Computed values

According to r2SCAN+D3(BJ)-ATM, Ti<sub>2</sub>K<sub>2</sub>O<sub>5</sub> [C2/m, #12] has a computed direct gap E<sub>g</sub>,dir of 3.936 eV.